- ErCuSe₂ (erbium copper selenide) in P3m1: r2SCANh formation enthalpy -1.49 eV per atom
- Zr₂Ti₂N₃ (zirconium titanium nitride) in C2/m: r2SCAN meta-GGA formation enthalpy -1.76 eV per atom
- Sc₃Rh₄Al intermetallic in P4/mmm: r2SCAN meta-GGA formation enthalpy -1.09 eV per atom
- beta-Mn-type Mo₃Al₂C: DFT (PBEsol) formation enthalpy -0.21 eV per atom
- In₂GeSe in I4̄2d: HSE06+D3 formation enthalpy -0.25 eV per atom
- Li2PdIn in F-43m: DFT (PBEsol) formation enthalpy -0.49 eV per atom
- potassium tetraamidozincate in P1̄: r2SCAN+rVV10 formation enthalpy -0.44 eV per atom
- Bi₂O₂(SO₄) in C2/c: r2SCAN meta-GGA formation enthalpy -1.48 eV per atom
- Sc₂RhB₆ (scandium rhodium boride) in Pbam: r2SCAN meta-GGA formation enthalpy -0.79 eV per atom
- Ag₂IrO₄ (silver iridium oxide) in C2/m: r2SCAN meta-GGA formation enthalpy -0.50 eV per atom
- ZnCo3Fe8O16 in P-4m2: r2SCAN+U formation enthalpy -1.62 eV per atom
- Zn₂SiTe₄ in I4̄2m: HSE06 hybrid DFT formation enthalpy -0.39 eV per atom
- iridium monoboride in P6̄m2: r2SCAN meta-GGA formation enthalpy -0.21 eV per atom
- silver metasilicate in Cmc2₁: r2SCAN meta-GGA formation enthalpy -1.54 eV per atom
- strontium tellurate in Pbcn: r2SCAN+rVV10 formation enthalpy -2.04 eV per atom
- orthorhombic magnesium germanium nitride: r2SCAN meta-GGA formation enthalpy -0.73 eV per atom